r2SCAN+rVV10 run on Rh₂Si₂Se (space group Pnma) finished: energy of formation = -0.58 eV per atom
r2SCAN run on Hf₂V (space group I4/mcm) finished: energy of formation = 0.20 eV per atom
r2SCAN+rVV10 run on nickel diselenide (NiSe₂) (space group P3̄m1) finished: energy of formation = -0.34 eV per atom [expt.: NiSe2 (Pa-3): formation enthalpy -26 kcal/mol (298 K)]
r2SCAN run on Y₂BeSi₂ (space group Amm2) finished: energy of formation = -0.76 eV per atom
r2SCAN+U run on MnAlO₂(BO₃) (space group P2₁/c) finished: energy of formation = -2.56 eV per atom
r2SCAN run on CuGaMoO₅ (space group P2₁/c) finished: energy of formation = -1.73 eV per atom
vdW-DF-cx run on CoRhBi2 (space group Pmm2) finished: energy of formation = 0.19 eV per atom
r2SCAN+U run on Mn₅SiO₁₂ (space group Cmmm) finished: energy of formation = -2.02 eV per atom
r2SCAN run on Ca₂CuInGeAs (space group P2₁/m) finished: energy of formation = -0.66 eV per atom
r2SCAN run on Mg3NiTi5N9 (space group C2/m) finished: energy of formation = -1.39 eV per atom
r2SCAN run on MoSi3 (space group I4/mmm) finished: energy of formation = 0.04 eV per atom
r2SCAN run on ordered Ga₁.₅Al₀.₅O₃ (space group P2₁/m) finished: energy of formation = -2.39 eV per atom
r2SCAN+rVV10 run on ZrSeF₂ (space group Pnma) finished: energy of formation = -3.06 eV per atom
r2SCAN run on Y₂CoVN₄ (space group C2/m) finished: energy of formation = -1.31 eV per atom
r2SCAN run on thiospinel CuZr₂S₄ finished: energy of formation = -1.55 eV per atom
r2SCAN+rVV10 run on ordered RhAs₀.₈P₀.₂ (space group P2₁/c) finished: energy of formation = -0.59 eV per atom